Calculated properties

YRu$_{4}$P$_{2}$ (001) surface (space group P4$_{2}$/mnm), 3.7-Å-thick slab / hybrid DFT (HSE06) / average DOS within approximately ±0.2 eV of the Fermi level: 0.746 states/eV per atom